Computed values

r2SCAN+rVV10 predicts that the reaction RuCpEt(CO)2 → C9H9O2Ru* + H* (by C-H scission; RuCpEt(CO)2 = dicarbonyl(cyclopentadienyl)(ethyl)ruthenium) at a full inhibitor layer of aniline (bound by aniline → C6H6N* + ½ H2; 1.9 per nm²) on clean ruthenium (0001) surface (1.57 nm² cell) (remark: not checked against measurements) has a reaction energy to the adsorbed products, relative to the separated reactants of -2.02 eV.
rev-vdW-DF2 predicts that the H-transfer step from adsorbed CH3CH2CH3 to the Mo(321) surface, CH3CH2CH3* → CH3CH2CH2* + H* (remark: not checked against measurements) has a ΔE_rxn (species adsorbed separately) of -0.87 eV.